DFT results

| crystal | symmetry | theory | remark | largest atom-resolved magnetic moment [Bohr magnetons] | saturation magnetization [T] | E(lowest non-FM order) − E(FM) [meV per magnetic atom] |
|---|---|---|---|---|---|---|
| Ho2CuO4 | No. 139 | r2SCAN | 4f moments left out | 0.48 | 0.00 | -48.1 |